Computed values

r2SCAN+rVV10 predicts that the reaction MoCl5 → MoCl4* + Cl* at a full inhibitor layer of acetylacetone (enol) (bound by Hacac → C5H7O2* + ½ H2; 2.4 per nm²), less one molecule per cell, on clean (111) surface of platinum (A = 1.67 nm² per cell) has a r‡(Mo–Cl) for the reacting atoms of 3.21 angstrom, a r‡(Mo–Pt) for the reacting atoms of 2.54 angstrom and a r‡(Cl–Pt) for the reacting atoms of 2.48 angstrom.